Calculations on I on the Te site (next to 1 Nb and 2 W) in MoW$_{2}$NbTe$_{8}$ (Pmm2) (sublattice concentration 1/16) with rev-vdW-DF2 (remark: doubtful: the average over energy may be far from the value at the Fermi level itself, and can even change the other way) yield a near-Fermi-level density of states (DOS, window half-width ≈ 0.4 eV) of 0.277 states/eV per atom.
With r2SCAN+rVV10, we obtain for neutral antisite Zr on the Ni sublattice (site 4 of 4) in Ni$_{9}$FeZr$_{2}$ (P4/mmm) (supercell size: 48 atoms) a near-Fermi-level density of states (DOS, window half-width ≈ 0.4 eV) of 0.420 states/eV per atom, a spin polarization near the Fermi level of -33.81 %, a total spin magnetic moment of the cell of 18.67 Bohr magnetons and a max. atomic spin moment m$_{s}$ of 3.322 Bohr magnetons.
With LDA, we obtain for neutral antisite Ag on the Si sublattice in Ag$_{2}$SrSi$_{2}$ (I4/mmm) (supercell size: 25 atoms) a near-Fermi-level density of states (DOS, window half-width ≈ 0.4 eV) of 0.326 states/eV per atom.
Calculations on InNbTa (I4mm) with r2SCAN+SOC yield a near-Fermi-level density of states (DOS, window half-width ≈ 0.4 eV) of 0.746 states/eV per atom.
Calculations on Ni substituting for Li in LiBa2RuO6 (Fm-3m) (1 in 4) with HSE06 yield a near-Fermi-level density of states (DOS, window half-width ≈ 0.4 eV) of 0.177 states/eV per atom, a spin polarization near the Fermi level of 85.52 %, a total spin magnetic moment of the cell of 7 Bohr magnetons and a max. atomic spin moment m$_{s}$ of 1.769 Bohr magnetons.
With LDA, we obtain for ordered YSe$_{0.25}$S$_{0.75}$ (Cmmm) a near-Fermi-level density of states (DOS, window half-width ≈ 0.4 eV) of 0.418 states/eV per atom.
With HSE06, we obtain for Nb on the W site in α-WP$_{2}$ (sublattice concentration 1/12) a near-Fermi-level density of states (DOS, window half-width ≈ 0.4 eV) of 0.237 states/eV per atom.
With PBEsol, we obtain for P substituting for B in HfCo2B2 (I4/mmm) (1 in 10) a near-Fermi-level density of states (DOS, window half-width ≈ 0.4 eV) of 0.468 states/eV per atom.